1. Cu2O (Pn-3m), interstitial H, charge +1, atom: Cu with 2 O at 1.88 to 1.93 Å and 5 Cu at 2.40 to 2.50 Å, part of the defect: HSE06 ΔSCF on r2SCAN geometries (remark: such values missed their lab check, which had only other elements) binding-energy shift of the Cu 2p photoemission peak from its position in the defect-free material 1.05 eV
2. c-silicon, copper at an interstitial site next to indium at a substitutional site, charge 0, atom: Cu with 9 Si at 2.41 to 2.85 Å and 1 In at 2.69 Å, part of the defect: r2SCAN ΔSCF (remark: such values missed their lab check, which had only other elements; one k-point can split like atoms by about 0.3 eV) Cu 2p binding energy minus that of interstitial copper in charge state +1 -0.51 eV, initial-state contribution to the Cu 2p core-level shift relative to interstitial Cu in charge state +1 -0.52 eV, final-state contribution to the Cu 2p core-level shift relative to interstitial Cu in charge state +1 0.01 eV